{"formula": "PtYSi", "sg": "No. 187", "xc": "r2SCAN with spin-orbit coupling", "average band spin splitting at the Fermi energy calculated with r2SCAN [meV]": 161}
{"formula": "AgBa2LiH6", "sg": "No. 123", "xc": "HSE06", "net spin moment [μ_B/atom]": 0.00}
{"formula": "GaMgGe", "sg": "No. 129", "xc": "r²SCAN", "total solar absorptance of a smooth, flat surface [%]": 31, "localized surface plasmon resonance quality factor −ε1/ε2 at 800 nm": 0.32, "800 nm reflectivity [%]": 67, "daylight transmittance at a film thickness of 10 nm [%]": 14, "reflectivity difference ΔR between polarisations at λ = 800 nm [points]": 19}
{"formula": "BeIrRhB2", "sg": "No. 129", "xc": "r²SCAN", "heat of formation [eV/atom]": -0.43}